DFT results

TiAuAl in P6_3/mmc | r²SCAN | formation energy from the elements -0.55 eV per atom
Ti2NbIn in P4/mmm | GGA-PBEsol | ρ(300 K) 35.3 micro-ohm cm